Relaxed structures from a DFT study of a Si vacancy near the interface of HfO2/SiO2 on Si0.75Ge0.25(001) strained to Si

They can include metastable forms and reference structures, such as a clean host or a free molecule. Learned potentials proposed many of the starting structures, and made any amorphous part.

A periodic cell (Ge22H4Hf33O130Si99), relaxed in r2SCAN:
288
Lattice="10.8885 0 0 0 10.8885 0 1.0626 -0.3853 38.1647" pbc="T T T"
O 2.772 2.868 0.08
O 8.416 8.052 0.129
Si 4.034 3.898 0.216
Si 9.488 9.275 0.208
Si 4.061 9.37 0.229
Si 1.583 1.785 0.333
Si 1.984 7.053 0.296
Si 7.544 1.848 0.445
Si 7.233 6.985 0.426
Si 9.182 3.615 0.477
Ge 2.876 0.085 1.506
Si 0.278 8.174 1.538
Si 8.481 0.061 1.617
Si 5.686 2.785 1.565
Ge 5.62 8.253 1.624
Si 3.083 5.545 1.675
Ge 10.934 2.754 1.814
Ge 8.304 5.372 1.784
Si 4.486 1.239 2.864
Ge 1.596 4.19 2.995
Si 9.791 6.837 2.953
Si 1.593 9.567 2.985
Ge 6.802 9.902 2.992
Si 4.38 6.87 3.119
Si 9.721 1.264 3.19
Si 6.897 4.045 3.155
Ge 3.054 2.632 4.335
Ge 8.302 8.284 4.329
Si 3.094 8.375 4.41
Si 0.269 -0.041 4.471
Si 8.154 2.507 4.467
Si 0.199 5.512 4.457
Si 5.659 5.479 4.513
Si 1.646 6.919 5.718
Si 6.64 0.975 5.757
Si 1.619 1.36 5.798
Si 9.658 4.016 5.751
Si 4.278 4.085 5.775
Si 7.044 6.854 5.819
Si 9.739 9.521 5.771
Si 4.59 9.837 5.855
Ge 8.32 -0.037 7.147
Ge 5.593 2.645 7.134
Si 0.205 2.726 7.135
Ge 2.912 5.478 7.14
Si 8.408 5.458 7.149
Si 2.999 0.068 7.2
Ge 11.086 8.135 7.152
Si 5.691 8.217 7.202
Si 9.722 1.365 8.501
Si 1.535 4.107 8.53
Ge 7.002 4.083 8.507
Si 4.317 6.819 8.533
Ge 1.584 9.555 8.53
Si 4.27 1.397 8.647
Si 9.735 6.779 8.581
Si 7.045 9.499 8.627
Si 5.693 0.021 9.947
Si 11.031 -0.01 9.888
Ge 8.361 2.689 9.944
Si 2.922 2.813 9.929
Si 5.631 5.445 9.919
Si 11.096 5.438 9.947
Si 8.39 8.144 9.975
Ge 2.964 8.163 9.956
Si 1.531 1.388 11.131
Si 9.7 4.104 11.285
Si 1.561 6.797 11.328
Si 6.985 6.793 11.287
Si 4.371 9.552 11.29
Si 7.004 1.337 11.401
Si 4.306 4.12 11.364
Si 9.712 9.531 11.358
Ge 2.947 0.096 12.504
Ge 11.043 2.644 12.555
Si 2.974 5.531 12.713
Ge 8.327 5.451 12.705
Ge 5.68 8.169 12.743
Si 11.103 8.169 12.692
Si 8.339 -0.038 12.797
Si 5.658 2.725 12.763
Ge 1.558 4.06 13.886
Si 1.646 9.586 13.886
Si 4.279 1.323 14.071
Si 9.76 1.304 14.077
Si 9.739 6.835 14.081
Si 6.976 4.085 14.177
Si 4.233 6.905 14.195
Ge 7.033 9.507 14.343
Si 2.636 2.492 15.236
Si 10.912 5.196 15.238
Si 0.542 0.164 15.308
Si 8.703 2.95 15.335
Si 3.259 8.764 15.364
Si 5.055 10.411 15.394
Si 5.833 5.748 15.457
Si 8.25 7.82 15.63
O 1.565 1.364 15.749
O 9.811 4.085 15.807
O 7.061 6.737 15.895
H 0.793 5.806 16.343
O 3.062 3.293 16.582
O 8.174 2.176 16.676
O 11.183 10.235 16.715
H 5.306 -0.035 16.796
O 2.473 8.643 16.835
O 5.104 5.407 16.877
O 8.897 8.065 17.125
Si 1.271 9.353 17.689
O 6.474 3.551 18.043
Si 2.59 3.368 18.127
Si 7.853 2.71 18.17
O 1.065 3.963 18.24
O 10.028 5.897 18.165
Si 5.309 4.647 18.279
Si 9.783 7.487 18.366
O 11.216 8.237 18.386
O 2.679 1.89 18.749
O 9.222 3.457 18.664
O 3.824 4.207 18.799
Si 10.5 4.479 18.815
O 1.952 10.254 18.848
O 7.433 1.503 19.135
O 5.942 5.57 19.452
Si 2.058 0.748 19.691
O 8.999 7.73 19.795
O 11.445 1.271 20.053
O 6.655 10.069 20.147
Si 7.52 0.544 20.419
O 10.725 4.727 20.386
O 9.117 0.255 20.601
O 2.918 0.563 21.041
Si 6.379 5.184 20.966
Si 10.38 1.028 21.218
O 7.823 4.527 21.239
Si 9.19 7.986 21.389
Hf 5.989 8.796 21.477
O 5.276 4.152 21.596
O 6.375 6.657 21.671
O 10.359 8.95 21.747
O 7.065 1.208 21.812
O 3.243 5.751 21.824
Hf 9.709 4.459 21.991
O 4.137 8.225 22.04
O 10.02 2.412 22.063
O 9.315 6.576 22.243
O 7.849 8.566 22.216
O 2.844 3.134 22.327
O 1.539 7.69 22.313
Si 3.88 4.359 22.352
O 11.033 0.275 22.499
Si 3.003 7.179 22.53
O 5.381 10.273 22.74
Hf 3.139 1.028 22.951
O 11.283 4.808 23.307
Hf 0.683 9.228 23.287
Hf 7.573 6.632 23.494
O 2.575 9.948 23.453
Hf 6.568 0.844 23.7
O 4.893 1.953 23.746
O 1.58 1.808 23.895
O 3.83 4.594 24.01
O 6.46 5.004 23.979
Hf 10.425 1.534 24.12
O 8.85 4.859 24.111
O 8.398 1.976 24.169
O 3.337 7.202 24.206
O 5.87 7.612 24.198
Hf 1.836 3.822 24.334
Hf 4.428 9.188 24.289
O 11.452 7.823 24.822
Hf 10.419 6.027 24.894
O 8.719 7.448 24.948
O 10.625 10.596 24.895
Hf 5.029 5.919 25.143
O 6.209 10.141 25.056
O 3.705 0.331 25.219
Hf 7.492 3.601 25.172
O 10.989 3.067 25.419
O 1.369 5.474 25.627
O 6.57 1.666 25.709
Hf 4.531 2.193 25.883
O 2.706 3.005 26.06
O 5.577 4.007 26.089
Hf 2.145 7.311 26.17
O 3.705 8.766 26.191
O 6.687 6.268 26.482
O 3.749 6.017 26.667
O 8.591 9.763 26.683
O 9.779 5.99 26.768
Hf 6.808 -0.251 26.92
Hf 8.287 7.581 26.944
Hf 10.51 10.413 26.95
O 1.444 0.769 27.009
O 1.27 9.114 27.029
O 7.985 3.752 27.064
Hf 3.009 10.467 27.065
O 9.912 1.446 27.193
Hf 0.927 2.708 27.317
O 4.68 0.883 27.514
O 6.483 8.811 27.721
Hf 6.497 4.91 28.049
O 1.932 6.896 28.23
O 9.962 7.94 28.179
O 7.254 1.127 28.353
O 10.379 3.908 28.36
Hf 8.864 2.49 28.536
O 2.229 3.785 28.478
O 4.892 3.661 28.611
Hf 3.367 5.465 28.651
O 8.012 6.166 28.704
Hf 9.944 5.849 28.909
O 5.211 6.382 29.006
O 2.762 9.712 29.028
O 10.608 10.327 29.034
Hf 0.823 8.506 29.138
Hf 5.584 1.873 29.363
O 0.913 1.861 29.504
O 7.286 3.467 29.56
Hf 5.748 8.321 29.55
O 5.396 10.478 29.823
O 3.715 1.501 30.056
O 11.056 6.933 30.274
O 9.268 1.88 30.43
Hf 2.343 2.964 30.358
O 2.894 5.107 30.539
O 7.362 8.183 30.528
Hf 10.887 0.486 30.742
Hf 3.593 10.355 30.683
O 9.522 4.667 30.888
O 0.91 9.357 31.046
O 4.39 8.465 31.056
O 5.834 2.506 31.393
Hf 7.913 3.245 31.55
O 1.931 0.851 31.762
O 1.037 3.686 31.805
Si 10.56 4.504 32.107
Si 7.693 8.395 32.095
O 3.482 3.374 32.23
O 7.063 4.928 32.239
Hf 11.148 7.867 32.301
O 9.864 0.085 32.429
O 2.377 7.208 32.422
O 9.156 7.839 32.361
O 7.444 9.947 32.452
Hf 2.496 5.179 32.616
Si 4.815 2.596 32.668
O 7.789 1.701 32.774
O 11.218 5.811 32.778
O 6.486 7.587 32.922
O 3.194 9.832 32.867
O 4.247 1.11 33.038
Si 8.388 0.24 33.065
O 4.708 5.938 33.1
Hf 4.035 7.945 33.129
Si 2.731 0.471 33.151
O 9.735 3.59 33.205
Si 6.358 5.934 33.255
O 5.427 3.316 33.998
O 11.176 8.717 34.093
O 1.906 0.78 34.468
O 2.417 5.175 34.578
O 8.236 0.057 34.688
O 7.16 5.835 34.674
Si 9.956 3.437 34.866
O 3.395 7.583 34.983
O 11.483 2.886 35.204
O 8.761 2.508 35.394
O 9.616 4.912 35.419
O 9.234 7.468 35.402
O 3.47 2.539 35.474
Si 5.095 2.798 35.524
Si 10.737 8.131 35.523
Si 1.934 1.968 35.583
Si 8.467 6.058 35.627
Si 2.413 6.423 35.605
Si 7.786 1.237 35.695
O 6.173 1.565 35.666
O 11.796 6.962 35.877
O 5.426 3.8 36.77
O 10.805 9.207 36.772
O 1.832 1.295 37.053
O 2.803 5.838 37.078
O 7.868 5.981 37.137
O 8.134 0.773 37.192
H 5.763 9.537 37.169
H 10.79 3.715 37.359
O 4.004 7.885 37.939

A periodic cell (Ge22H4Hf33O130Si99, charge +1, net moment 1 μB), relaxed in r2SCAN:
288
Lattice="10.8885 0 0 0 10.8885 0 1.0626 -0.3853 38.1647" pbc="T T T"
O 2.703 2.756 0.149
O 8.339 8.101 0.152
Si 9.511 9.232 0.177
Si 1.463 1.721 0.327
Si 4.026 3.668 0.344
Si 2.056 7.032 0.259
Si 4.048 9.444 0.281
Si 7.173 7.002 0.386
Si 9.005 3.55 0.501
Si 7.401 1.739 0.566
Ge 2.683 0.042 1.526
Si 0.266 8.088 1.479
Si 8.568 0.025 1.608
Si 3.135 5.492 1.624
Ge 5.585 8.242 1.62
Ge 8.191 5.37 1.744
Ge 10.858 2.776 1.76
Si 5.568 2.452 1.958
Ge 1.531 4.243 2.899
Si 9.776 6.759 2.9
Ge 7.034 9.661 2.931
Si 1.476 9.501 2.975
Si 4.351 6.835 3.096
Si 9.736 1.305 3.191
Si 6.856 4.035 3.177
Si 5.635 0.311 4.145
Ge 2.883 2.814 4.348
Si 2.931 8.246 4.343
Ge 8.406 8.174 4.343
Si 0.2 5.536 4.432
Si 0.239 -0.036 4.46
Si 8.364 2.754 4.456
Si 5.65 5.504 4.514
Si 4.314 9.711 5.614
Si 6.967 1.416 5.73
Si 1.579 6.898 5.724
Si 1.591 1.375 5.768
Si 4.258 4.134 5.764
Si 9.749 4.136 5.781
Si 7.04 6.863 5.811
Si 9.73 9.538 5.766
Ge 8.339 0.023 7.119
Si 2.986 0.081 7.127
Si 0.22 2.772 7.146
Ge 5.612 2.755 7.142
Si 5.654 8.298 7.075
Ge 2.881 5.518 7.153
Si 8.408 5.511 7.168
Ge 11.071 8.176 7.162
Si 9.736 1.397 8.495
Si 1.546 4.13 8.544
Ge 7.002 4.156 8.532
Si 4.327 6.888 8.48
Ge 1.586 9.599 8.511
Si 6.997 9.566 8.543
Si 4.291 1.404 8.571
Si 9.726 6.829 8.591
Si 11.041 0.031 9.884
Si 5.686 0.058 9.921
Ge 8.362 2.729 9.937
Si 2.951 2.822 9.896
Si 5.631 5.528 9.911
Si 11.091 5.474 9.946
Ge 2.964 8.204 9.933
Si 8.356 8.215 9.928
Si 1.548 1.425 11.118
Si 9.7 4.137 11.28
Si 4.311 4.16 11.333
Si 1.565 6.834 11.31
Si 6.985 6.861 11.277
Si 4.375 9.586 11.275
Si 9.697 9.575 11.331
Si 7.001 1.368 11.382
Ge 2.95 0.128 12.494
Ge 11.055 2.682 12.545
Si 5.66 2.766 12.741
Ge 8.324 5.498 12.69
Si 2.975 5.562 12.695
Ge 5.682 8.217 12.746
Si 11.092 8.206 12.665
Si 8.335 0 12.787
Ge 1.561 4.1 13.88
Si 1.64 9.617 13.862
Si 9.763 1.34 14.059
Si 4.281 1.36 14.055
Si 9.74 6.873 14.066
Si 6.976 4.121 14.158
Si 4.234 6.935 14.181
Ge 7.035 9.549 14.345
Si 2.636 2.525 15.229
Si 10.913 5.235 15.23
Si 0.538 0.191 15.294
Si 8.703 2.983 15.324
Si 3.252 8.795 15.347
Si 5.051 10.45 15.387
Si 5.831 5.776 15.452
Si 8.254 7.852 15.628
O 1.563 1.393 15.72
O 9.808 4.123 15.78
O 7.059 6.771 15.864
H 0.791 5.848 16.333
O 3.061 3.317 16.574
O 8.17 2.201 16.653
O 11.18 10.256 16.692
H 5.29 0.002 16.791
O 2.464 8.667 16.807
O 5.114 5.428 16.87
O 8.898 8.081 17.119
Si 1.266 9.376 17.677
O 6.466 3.554 18.023
Si 2.587 3.389 18.125
Si 7.851 2.721 18.16
O 1.062 3.984 18.22
O 10.032 5.914 18.152
Si 5.313 4.659 18.276
Si 9.783 7.501 18.367
O 11.214 8.258 18.367
O 9.22 3.475 18.636
O 2.677 1.91 18.739
O 3.822 4.231 18.785
Si 10.497 4.494 18.81
O 1.957 10.28 18.821
O 7.441 1.506 19.117
O 5.954 5.574 19.446
Si 2.062 0.764 19.686
O 9 7.74 19.79
O 0.559 1.279 20.046
O 6.659 10.073 20.134
Si 7.524 0.548 20.409
O 10.722 4.732 20.379
O 9.121 0.258 20.585
O 2.926 0.567 21.028
Si 6.387 5.185 20.964
Si 10.382 1.029 21.213
O 7.83 4.523 21.228
Si 9.191 7.988 21.389
Hf 5.995 8.8 21.471
O 5.281 4.152 21.587
O 6.384 6.657 21.667
O 10.367 8.946 21.738
O 7.07 1.21 21.801
O 3.249 5.748 21.821
Hf 9.713 4.458 21.994
O 4.148 8.22 22.045
O 10.023 2.412 22.056
O 9.314 6.575 22.236
O 7.853 8.572 22.213
O 2.852 3.131 22.322
Si 3.887 4.356 22.35
O 1.548 7.689 22.307
O 11.034 0.272 22.491
Si 3.011 7.174 22.53
O 5.387 10.272 22.734
Hf 3.146 1.024 22.945
O 11.289 4.805 23.304
Hf 0.69 9.223 23.282
O 2.58 9.947 23.445
Hf 7.575 6.628 23.495
Hf 6.575 0.843 23.694
O 4.898 1.948 23.745
O 1.586 1.803 23.888
O 3.837 4.589 24.008
O 6.468 4.997 23.982
Hf 10.43 1.529 24.114
O 8.856 4.852 24.106
O 8.403 1.974 24.165
O 3.341 7.195 24.206
O 5.876 7.603 24.206
Hf 1.843 3.817 24.332
Hf 4.434 9.183 24.285
O 11.457 7.814 24.816
Hf 10.424 6.018 24.895
O 8.725 7.438 24.95
O 10.631 10.591 24.891
O 6.217 10.137 25.047
Hf 5.035 5.909 25.147
O 3.712 0.323 25.217
Hf 7.5 3.595 25.179
O 10.993 3.06 25.416
O 1.373 5.465 25.628
O 6.577 1.659 25.706
Hf 4.537 2.185 25.883
O 2.711 2.997 26.056
O 5.582 3.997 26.093
Hf 2.151 7.302 26.166
O 3.71 8.758 26.187
O 6.694 6.252 26.49
O 3.753 6.006 26.669
O 8.598 9.75 26.683
O 9.777 5.971 26.769
Hf 6.815 -0.261 26.913
Hf 8.291 7.568 26.944
Hf 10.516 10.406 26.943
O 1.449 0.76 27.01
O 1.272 9.102 27.025
O 7.986 3.735 27.078
Hf 3.015 10.459 27.06
O 9.916 1.437 27.195
Hf 0.929 2.698 27.311
O 4.684 0.874 27.516
O 6.487 8.799 27.716
Hf 6.501 4.895 28.058
O 1.935 6.882 28.229
O 9.965 7.918 28.182
O 7.258 1.11 28.354
O 10.382 3.89 28.367
Hf 8.868 2.472 28.544
O 2.235 3.763 28.48
O 4.898 3.646 28.622
Hf 3.369 5.449 28.649
O 8.013 6.149 28.719
Hf 9.944 5.831 28.908
O 5.213 6.369 29.012
O 2.762 9.699 29.02
O 10.611 10.311 29.03
Hf 0.826 8.489 29.128
Hf 5.593 1.858 29.372
O 0.912 1.843 29.514
Hf 5.761 8.311 29.545
O 7.285 3.434 29.579
O 5.398 10.461 29.823
O 3.724 1.485 30.065
O 11.058 6.913 30.275
O 9.262 1.844 30.444
Hf 2.347 2.942 30.36
O 2.888 5.085 30.539
O 7.378 8.209 30.528
Hf 10.889 0.462 30.741
Hf 3.59 10.339 30.672
O 9.523 4.629 30.906
O 4.389 8.446 31.045
O 0.917 9.335 31.04
O 5.848 2.467 31.432
Hf 7.92 3.198 31.567
O 1.942 0.832 31.759
O 1.044 3.655 31.822
Si 10.563 4.471 32.12
Si 7.702 8.381 32.1
O 3.5 3.361 32.238
O 7.057 4.883 32.247
Hf 11.15 7.835 32.278
O 9.885 0.053 32.446
O 2.377 7.187 32.411
O 9.158 7.808 32.369
O 7.459 9.919 32.514
Hf 2.501 5.157 32.605
Si 4.824 2.582 32.702
O 7.815 1.669 32.828
O 11.219 5.783 32.784
O 6.482 7.558 32.898
O 3.205 9.818 32.863
Si 8.421 0.208 33.106
Si 2.737 0.454 33.149
O 4.244 1.106 33.086
O 4.703 5.916 33.091
Hf 4.04 7.929 33.097
O 9.735 3.558 33.226
Si 6.351 5.909 33.236
O 5.406 3.297 34.062
O 11.203 8.676 34.084
O 1.897 0.769 34.459
O 2.423 5.15 34.575
O 8.309 0.02 34.742
O 7.152 5.823 34.662
Si 9.94 3.404 34.882
O 3.4 7.58 34.967
O 11.474 2.874 35.226
O 9.596 4.881 35.435
O 9.25 7.44 35.402
O 8.758 2.472 35.451
Si 10.757 8.091 35.503
O 6.161 1.447 35.601
Si 1.915 1.942 35.581
O 3.465 2.495 35.552
Si 5.101 2.698 35.565
Si 8.46 6.04 35.603
Si 2.432 6.411 35.576
Si 7.781 1.191 35.719
O 11.814 6.931 35.901
O 10.815 9.173 36.756
O 5.509 3.552 36.92
O 1.758 1.244 37.04
O 2.877 5.837 37.044
O 7.834 5.989 37.11
O 8 0.781 37.269
H 10.563 3.551 37.334
H 5.738 9.676 37.25
O 4.054 7.906 37.968

A periodic cell (Ge22H4Hf33O130Si99, charge +1, net moment 1 μB), relaxed in r2SCAN:
288
Lattice="10.8885 0 0 0 10.8885 0 1.0626 -0.3853 38.1647" pbc="T T T"
O 2.828 2.843 0.073
Si 4.059 3.905 0.199
O 8.386 8.143 0.184
Si 9.5 9.318 0.218
Si 1.602 1.807 0.307
Si 2.056 7.099 0.284
Si 4.139 9.441 0.335
Si 7.529 1.832 0.465
Si 9.16 3.614 0.466
Si 7.207 7.08 0.473
Si 0.299 8.187 1.499
Ge 2.859 0.103 1.567
Si 5.704 2.805 1.602
Si 8.516 0.1 1.682
Ge 8.303 5.412 1.735
Si 3.118 5.551 1.65
Ge 0.083 2.804 1.765
Ge 5.659 8.374 1.826
Si 4.332 1.423 2.9
Si 9.831 6.817 2.913
Ge 1.607 4.231 2.965
Si 1.565 9.539 2.986
Si 6.946 4.09 3.137
Si 4.388 6.839 3.133
Si 9.827 1.316 3.163
Ge 7.008 9.931 3.262
Ge 2.971 2.71 4.384
Si 8.341 2.65 4.4
Si 0.181 5.482 4.443
Si 2.928 8.183 4.383
Ge 8.422 8.185 4.378
Si 5.678 5.459 4.517
Si 0.282 10.832 4.47
Si 6.949 1.08 5.46
Si 1.586 6.799 5.743
Si 1.609 1.336 5.806
Si 9.721 4.039 5.768
Si 4.3 4.07 5.779
Si 7.067 6.808 5.823
Si 4.258 9.462 5.841
Si 9.809 9.472 5.789
Ge 5.634 2.513 6.983
Si 0.213 2.691 7.146
Ge 8.34 10.812 7.075
Si 2.966 -0.006 7.176
Ge 2.924 5.422 7.161
Si 8.412 5.417 7.16
Ge 0.213 8.077 7.187
Si 5.667 8.136 7.181
Ge 7.002 3.983 8.446
Si 9.718 1.319 8.48
Si 1.548 4.053 8.541
Si 4.324 6.752 8.548
Si 4.314 1.31 8.561
Si 9.727 6.736 8.595
Ge 1.579 9.502 8.552
Si 7.02 9.481 8.553
Si 11.016 -0.061 9.885
Si 5.7 -0.027 9.924
Ge 8.362 2.634 9.927
Si 2.962 2.735 9.879
Si 5.64 5.352 9.894
Si 11.103 5.391 9.947
Si 8.364 8.121 9.937
Ge 2.98 8.116 9.961
Si 1.548 1.334 11.099
Si 4.313 4.047 11.346
Si 9.7 4.056 11.27
Si 6.984 6.739 11.252
Si 1.566 6.752 11.322
Si 4.383 9.508 11.283
Si 9.693 9.485 11.344
Si 7.005 1.287 11.387
Ge 2.952 0.05 12.495
Ge 11.058 2.596 12.529
Ge 8.332 5.412 12.688
Si 2.983 5.475 12.692
Ge 5.686 8.112 12.726
Si 11.098 8.126 12.674
Si 8.336 -0.082 12.79
Si 5.664 2.673 12.756
Ge 1.561 4.016 13.865
Si 1.642 9.542 13.868
Si 4.282 1.278 14.065
Si 9.765 1.263 14.057
Si 9.742 6.794 14.067
Si 6.979 4.045 14.162
Si 4.234 6.857 14.178
Ge 7.034 9.455 14.328
Si 2.639 2.457 15.227
Si 10.922 5.158 15.222
Si 0.543 0.124 15.295
Si 8.71 2.912 15.322
Si 5.834 5.708 15.45
Si 3.252 8.719 15.351
Si 5.055 10.359 15.38
Si 8.257 7.779 15.623
O 1.568 1.324 15.722
O 9.82 4.047 15.778
O 7.069 6.692 15.869
H 0.807 5.768 16.322
O 3.052 3.27 16.565
O 8.183 2.141 16.66
O 11.186 10.197 16.698
H 5.314 -0.096 16.783
O 2.474 8.614 16.82
O 5.099 5.384 16.865
O 8.901 8.034 17.11
Si 1.274 9.324 17.685
O 6.486 3.538 18
Si 2.589 3.342 18.118
O 10.029 5.872 18.143
Si 7.858 2.688 18.155
O 1.068 3.946 18.228
Si 5.315 4.621 18.27
Si 9.785 7.459 18.361
O 11.22 8.205 18.371
O 9.229 3.433 18.641
O 2.671 1.859 18.724
O 3.832 4.172 18.781
Si 10.502 4.458 18.809
O 1.951 10.232 18.836
O 7.423 1.491 19.122
O 5.947 5.542 19.44
Si 2.053 0.728 19.684
O 9.004 7.713 19.784
O 11.44 1.253 20.04
O 6.648 10.064 20.141
Si 7.513 0.538 20.415
O 10.72 4.716 20.376
O 9.11 0.253 20.592
O 2.913 0.556 21.034
Si 6.378 5.177 20.963
Si 10.375 1.024 21.211
O 7.823 4.522 21.234
Si 9.192 7.982 21.38
Hf 5.984 8.795 21.478
O 5.274 4.149 21.595
O 6.372 6.654 21.656
O 10.362 8.949 21.73
O 7.06 1.209 21.803
O 3.243 5.752 21.825
Hf 9.707 4.458 21.99
O 4.131 8.228 22.034
O 10.02 2.412 22.05
O 9.315 6.574 22.235
O 7.851 8.563 22.204
O 2.841 3.136 22.322
O 1.535 7.688 22.313
Si 3.879 4.359 22.353
O 11.026 0.275 22.495
Si 3.001 7.18 22.529
O 5.38 10.275 22.738
Hf 3.132 1.032 22.946
O 11.279 4.813 23.304
Hf 0.679 9.23 23.28
O 2.569 9.952 23.449
Hf 7.57 6.636 23.487
Hf 6.564 0.851 23.694
O 4.888 1.957 23.738
O 1.576 1.815 23.892
O 3.828 4.594 24.012
O 6.456 5.012 23.981
Hf 10.421 1.541 24.113
O 8.847 4.864 24.107
O 8.394 1.985 24.162
O 3.335 7.206 24.206
O 5.867 7.619 24.186
Hf 1.831 3.829 24.333
Hf 4.423 9.195 24.286
O 11.446 7.831 24.82
Hf 10.415 6.034 24.892
O 8.714 7.455 24.941
O 10.622 10.607 24.895
Hf 5.024 5.928 25.142
O 6.199 10.153 25.057
O 3.695 0.344 25.213
Hf 7.489 3.61 25.172
O 10.983 3.075 25.417
O 1.364 5.483 25.626
O 6.565 1.679 25.703
Hf 4.525 2.209 25.871
O 2.699 3.017 26.063
O 5.573 4.019 26.093
Hf 2.138 7.322 26.17
O 3.697 8.777 26.188
O 6.679 6.289 26.483
O 3.743 6.03 26.67
O 8.587 9.779 26.679
O 9.774 6.006 26.768
Hf 6.806 -0.232 26.917
Hf 8.283 7.597 26.937
Hf 10.506 10.431 26.947
O 1.438 0.786 27.017
O 1.264 9.13 27.027
O 7.978 3.769 27.066
Hf 3.004 10.484 27.056
O 9.907 1.464 27.2
Hf 0.921 2.727 27.317
O 4.669 0.909 27.51
O 6.482 8.831 27.723
Hf 6.492 4.933 28.048
O 1.917 6.907 28.231
O 9.96 7.957 28.177
O 7.245 1.15 28.351
O 10.371 3.929 28.368
Hf 8.858 2.511 28.537
O 2.223 3.8 28.486
O 4.886 3.691 28.621
Hf 3.362 5.481 28.652
O 8.009 6.186 28.706
Hf 9.941 5.873 28.907
O 5.204 6.407 29.012
O 2.759 9.726 29.021
O 10.601 10.344 29.036
Hf 0.819 8.526 29.136
Hf 5.575 1.897 29.357
O 0.901 1.885 29.513
Hf 5.749 8.344 29.549
O 7.281 3.491 29.566
O 5.385 10.501 29.817
O 3.709 1.528 30.063
O 11.042 6.963 30.285
O 9.254 1.897 30.438
Hf 2.33 2.986 30.368
O 2.876 5.133 30.545
O 7.361 8.214 30.537
Hf 10.876 0.508 30.738
Hf 3.581 10.379 30.672
O 9.517 4.681 30.919
O 0.916 9.384 31.047
O 4.39 8.493 31.061
O 5.838 2.521 31.398
Hf 7.906 3.272 31.551
O 1.927 0.886 31.759
O 1.033 3.712 31.834
Si 10.557 4.533 32.137
Si 7.69 8.433 32.102
O 3.487 3.409 32.238
O 7.064 4.952 32.271
Hf 11.144 7.898 32.298
O 9.868 0.105 32.439
O 2.377 7.24 32.424
O 9.153 7.882 32.381
O 7.438 9.985 32.462
Hf 2.495 5.212 32.615
Si 4.816 2.622 32.667
O 7.807 1.742 32.804
O 11.218 5.848 32.792
O 6.487 7.62 32.933
O 3.188 9.866 32.867
Si 8.394 0.271 33.072
Si 2.728 0.507 33.144
O 4.242 1.146 33.059
O 4.707 5.973 33.12
Hf 4.038 7.983 33.114
O 9.739 3.647 33.264
Si 6.356 5.97 33.272
O 5.438 3.336 34.001
O 11.185 8.732 34.11
O 1.897 0.833 34.458
O 2.412 5.225 34.588
O 8.249 0.076 34.7
O 7.146 5.882 34.707
Si 9.95 3.483 34.912
O 3.393 7.651 34.986
O 11.487 2.941 35.248
O 8.783 2.518 35.449
O 9.241 7.5 35.447
O 3.479 2.578 35.495
Si 5.109 2.815 35.517
O 9.567 4.935 35.518
Si 10.746 8.16 35.539
Si 1.94 2.01 35.575
Si 2.426 6.481 35.596
Si 7.797 1.248 35.708
O 6.183 1.581 35.684
Si 8.438 6.111 35.673
O 11.811 7.005 35.933
O 5.459 3.816 36.771
O 10.804 9.25 36.792
O 1.855 1.302 37.041
O 2.875 5.909 37.065
O 8.125 0.765 37.216
O 7.799 6.115 37.186
H 10.771 3.681 37.343
H 5.882 9.612 37.303
O 4.149 7.904 38.02
